the 180° domain wall on (010) in polar orthorhombic (Pca21) Hf0.5Zr0.5O2, with the tetragonal pattern reversed and the polar layers shifted by half a cell, cations ordered in planes that alternate along c, at -3% biaxial strain across the polar axis
functional: LDA on r2SCAN+rVV10 geometries
remark: not checked against measurements
DW energy: 221.3 mJ/m²
Eb for whole-wall migration by one step, oxygen staying within its cation tetrahedron: 285.5 mJ/m²

non-crystalline Ga₂O₃, H atom (of a hydroxyl; nearest O at 0.970 and 2.25 Å; its O has Ga at 1.86 Å (which has 5 O), Ga at 1.95 Å (5 O)) at interstitial H (charge +1; as a hydroxyl; nearest metals Ga at 2.3 Å, Ga at 2.3 Å, Ga at 2.8 Å, Ga at 2.8 Å and Ga at 3.2 Å)
functional: r²SCAN
remark: such values missed their lab check, which had only other elements; a learned potential made the glass
electric quadrupole coupling constant C_Q of the ²H nucleus: 0.284 MHz
asymmetry ηQ of the quadrupole coupling tensor: 0.08

a free-standing (110) film of 6 cation layers cut from tetragonal (P42/nmc) ZrO2, indexed on a 3.6 × 3.6 × 5.2 Å cell, with 2 HCl taken up on each face per 26 Å² cell
functional: one-shot HSE06 on r2SCAN+rVV10 orbitals and geometries
remark: this method missed its lab check; it may have no barrier to the lower form; sensitive to the arrangement of H; only metastable; the k-mesh can miss a band edge
ionisation energy from the bulk band edge (mean of both faces): 9.69 eV

V_O–H complex near the a-Al₂O₃/a-InGaZnO₄ interface, 2.4 angstroms inside the InGaZnO₄ (amorphous) from interface 1
functional: r²SCAN
remark: one site in one model; a nearby site is lower; a lower state of another sort isn't counted; a lower structure may be missing; the passivant doesn't stay bonded at the defect; its depth differs with its charge; not checked against measurements
binding energy of H relative to a free H atom (positive if bound), charge state +2 before and after binding: 1.28 eV

amorphous Al₂O₃ bearing 7.2 OH groups per square nanometer, Cl atom (bonded to Hf, and to Al of the surface) of intact adsorbed HfCl4, at a coverage of 0.90/nm²
functional: HSE06 ΔSCF on r2SCAN+rVV10 geometries
remark: not checked against measurements; one small patch, and a learned potential made the glass; the surface is metastable, as it has a lower form; a bond of the surface opens
Cl 2p3/2 CLS vs. Hf-bonded Cl in gas-phase HfCl₄: -2.39 eV

gas-phase dissociation SiH2(py) → SiH2 + pyridine, py: pyridine
functional: B2GP-PLYP-D3(BJ)//ωB97X-D3(BJ)
remark: not checked against measurements
bond dissociation energy at 0 K: 1.32 eV

reduced-density amorphous InGaZnO₄ (ρ = 4.75 g cm⁻³), O atom (bonded to 3 In and 1 Zn at 1.95 to 2.25 Å), defect-free, melt-quenched sample 3
functional: LAK on r2SCAN geometries
remark: such values missed their lab check; a learned potential made the glass
electric quadrupole coupling constant C_Q of the O-17 nucleus: 2.65 MHz

the reaction 2 Ru(CO)5(g) + Si3H8(g) → Ru2Si3(s) + 10 CO(g) + 4 H2(g)
functional: optB88-vdW//rev-vdW-DF2
remark: this method missed its lab check, putting depositions too far uphill
electronic energy of reaction: 3.35 eV
free energy change of the reaction at 200 °C, 1 bar of each gas: -3.92 eV
free energy change of the reaction at 300 °C, 1 bar of each gas: -5.29 eV
free energy change of the reaction at 400 °C, 1 bar of each gas: -6.65 eV

(110) surface of molybdenum with a 2×1 superstructure of oxygen in threefold hollows at half-monolayer coverage, C atom (in C4H9S; bonded to 3 H and C) of reacted BuSH (split into C4H9S (on Mo) and H (on Mo)), at a coverage of 0.89/nm²
functional: RPBE ΔSCF on r2SCAN+rVV10 geometries
remark: not checked against measurements; other products may be lower; the hole is probably overscreened in this small cell
core-level C 1s binding-energy shift (relative to C bonded to 3 H and C in gaseous BuSH, after adding the adsorbate-free surface's work function): -0.88 eV

elementary step SiN(C(CH₃)(NCH₃))(CH₃)* → Si* + Me-amd* over Ru(10-15), Me-amd: N,N'-dimethylacetamidinate
functional: harmonic transition-state theory on r2SCAN+rVV10//rev-vdW-DF2
remark: the same calculation in rev-vdW-DF2 missed its lab check on barriers
log10 of the rate constant of the forward reaction in s⁻¹ at 200 °C: 7.3
log10 of the rate constant of the forward reaction in s⁻¹ at 300 °C: 8.2
log10 of the rate constant of the forward reaction in s⁻¹ at 400 °C: 8.9
log10(k_rev/s⁻¹) at 300 °C, per site at unit coverages: 3.1

Si(100)-(2×1), with one H on each dimer atom, reaction Si-H* + HfBr4 → Si-HfBr3* + HBr (ligand exchange on a hydrogen-ended surface), 1.18 nm² cell
functional: r2SCAN+rVV10
d(Hf-Si) of the new bond, product: 2.65 Å

W (Im-3m), jump of one solute Mo atom into a neighboring W vacancy, 2.74 Å jump with fractional vector 0.5, 0.5, 0.5
functional: r2SCAN + a wind-force scattering model
remark: this method missed its lab check; the calculated sign isn't robust; its sign is often wrong in transition metals
K (= Z*w·ρ, j ∥ jump direction, negative along the electron flow): -25 μΩ-cm